PBEsol gives rocksalt cadmium oxide a DOS within ~0.2 eV of E$_F$ of 0.242 states/eV per atom, an avg. Fermi velocity v$_F$ of 2.339 10⁵ m/s, a G$_{VRH}$ of 49.08 GPa, an E$_{Hill}$ of 132.4 GPa, a relative energy vs. the wurtzite polymorph of -55.13 meV atom⁻¹ and an isotropic Poisson ratio (VRH) of 0.349. PBEsol predicts that Ti$_3$Nb$_2$ZrGe$_2$Si (Amm2) has a DOS within ~0.2 eV of E$_F$ of 0.355 states/eV per atom. SCAN predicts that Ir$_4$RhHf$_5$ (P4/mmm) has a DOS within ~0.2 eV of E$_F$ of 0.686 states/eV per atom. SCAN+rVV10 predicts that PtNiNb$_2$ (P2/m) has a DOS within ~0.2 eV of E$_F$ of 0.943 states/eV per atom. PBEsol gives V$_2$TaC$_2$ (R$\bar{3}$m) a DOS within ~0.2 eV of E$_F$ of 0.529 states/eV per atom. PBEsol gives Ca4Pd4AlCd (Pmmm) (remark: doubtful) a DOS within ~0.2 eV of E$_F$ of 0.395 states/eV per atom. LDA predicts that Pt$_2$TaS$_2$Se$_4$ (P3m1) has a DOS within ~0.2 eV of E$_F$ of 0.295 states/eV per atom. r2SCAN predicts that Au$_2$Ag$_5$ (C2/m) (+1% biaxial strain in the (100) plane) has a DOS within ~0.2 eV of E$_F$ of 0.261 states/eV per atom, an elastic strain energy of 1.138 meV atom⁻¹ and an average in-plane stress (σ$_{xx}$ + σ$_{yy}$)/2 (tensile > 0) of 1.105 GPa. LDA predicts that Rh2Pt7 (P-31m) has a DOS within ~0.2 eV of E$_F$ of 1.838 states/eV per atom. LDA predicts that Ge2Sn3C3 (Pm) (+0.75% uniaxial strain along [100]) has a DOS within ~0.2 eV of E$_F$ of 0.055 states/eV per atom. LDA predicts that RuZr$_6$Si$_2$ (P$\bar{6}$2m) has a DOS within ~0.2 eV of E$_F$ of 1.022 states/eV per atom. PBEsol predicts that Al$_3$CuNiPdZr$_3$ (P$\bar{6}$) (-0.75% biaxial strain in the (11-20) plane) has a DOS within ~0.2 eV of E$_F$ of 0.580 states/eV per atom, an elastic strain energy of 1.252 meV atom⁻¹ and an average in-plane stress (σ$_{xx}$ + σ$_{yy}$)/2 (tensile > 0) of -1.703 GPa. GAM predicts that SnInHf$_4$ (Cmmm) has a DOS within ~0.2 eV of E$_F$ of 0.540 states/eV per atom. r²SCAN+D3(BJ)-ATM predicts that La2LuSn2 (Immm) has a DOS within ~0.2 eV of E$_F$ of 0.816 states/eV per atom. PBEsol+SOC gives Ti3Co2Al3 (P-62m) a DOS within ~0.2 eV of E$_F$ of 0.526 states/eV per atom. r2SCAN gives Co$_3$RuNb$_2$Si$_4$ (P$\bar{4}$m2) (at 15 GPa) a DOS within ~0.2 eV of E$_F$ of 0.388 states/eV per atom. PBEsol gives Sr6ZnGa (Cmmm) a DOS within ~0.2 eV of E$_F$ of 0.797 states/eV per atom. PBEsol predicts that AuRh$_2$ (P$\bar{3}$m1) has a DOS within ~0.2 eV of E$_F$ of 1.335 states/eV per atom, an avg. Fermi velocity v$_F$ of 3.550 10⁵ m/s, a G$_{VRH}$ of 95.35 GPa, an E$_{Hill}$ of 252.7 GPa, a C$_{11}$ of 407.0 GPa and a C$_{12}$ of 179.6 GPa. r2SCAN gives Ni$_5$Co (P4/mmm) (+1.5% biaxial strain in the (001) plane) a DOS within ~0.2 eV of E$_F$ of 1.112 states/eV per atom, a spin polarization near E$_F$ of -76.55 %, a maximum local spin moment of 1.951 μB, an elastic strain energy of 4.003 meV atom⁻¹ and an average in-plane stress (σ$_{xx}$ + σ$_{yy}$)/2 (tensile > 0) of 4.085 GPa. SCAN gives W6S3O (Amm2) a DOS within ~0.2 eV of E$_F$ of 0.707 states/eV per atom. PBEsol gives Zn$_3$Ga$_2$RuLu$_3$ (P$\bar{6}$2m) (on the lattice of Sc3RuGa2Zn3) a DOS within ~0.2 eV of E$_F$ of 0.828 states/eV per atom, a C$_{11}$ of 159.1 GPa, a C$_{12}$ of 92.20 GPa, a C$_{13}$ of 117.9 GPa, a C$_{33}$ of 157.6 GPa and a C$_{44}$ of 64.43 GPa. optB88-vdW predicts that MoTa$_2$As$_6$ (C222) has a DOS within ~0.2 eV of E$_F$ of 0.458 states/eV per atom. r2SCAN predicts that Na2CuTlF6 (Fm-3m) has a DOS within ~0.2 eV of E$_F$ of 0.308 states/eV per atom, a spin polarization near E$_F$ of -71.71 % and a maximum local spin moment of 0.470 μB. SCAN gives TlGa2 (I4/mmm) a DOS within ~0.2 eV of E$_F$ of 0.433 states/eV per atom and an avg. Fermi velocity v$_F$ of 11.55 10⁵ m/s. PBEsol predicts that Nb$_5$Se$_4$ (I4/m) (+3% biaxial strain in the (110) plane, other dimensions held) has a DOS within ~0.2 eV of E$_F$ of 0.586 states/eV per atom, an elastic strain energy of 29.19 meV atom⁻¹ and an average in-plane stress (σ$_{xx}$ + σ$_{yy}$)/2 (tensile > 0) of 7.745 GPa. r2SCAN gives Ni$_2$TiSi$_3$ (R3m) (at 3 GPa) a DOS within ~0.2 eV of E$_F$ of 0.217 states/eV per atom. HSE06 gives Hg$_2$MgSeTe$_2$ (Immm) a DOS within ~0.2 eV of E$_F$ of 0.274 states/eV per atom. HSE06 gives Re$_4$Ta$_3$Si (Pmmm) (on the lattice of V3Re4Si) a DOS within ~0.2 eV of E$_F$ of 0.306 states/eV per atom. WC predicts that AuSb (P2$_1$/m) has a DOS within ~0.2 eV of E$_F$ of 0.428 states/eV per atom and an avg. Fermi velocity v$_F$ of 10.37 10⁵ m/s. r2SCAN gives ZrGeW2Si2 (Amm2) a DOS within ~0.2 eV of E$_F$ of 0.421 states/eV per atom. HSE06 gives AgNi$_3$ (Pmm2) a DOS within ~0.2 eV of E$_F$ of 0.298 states/eV per atom, a spin polarization near E$_F$ of -27.94 % and a maximum local spin moment of 0.906 μB. HSE06 predicts that AgY$_4$Mg$_3$ (P4/mmm) (-1.5% biaxial strain in the (110) plane) has a DOS within ~0.2 eV of E$_F$ of 0.689 states/eV per atom.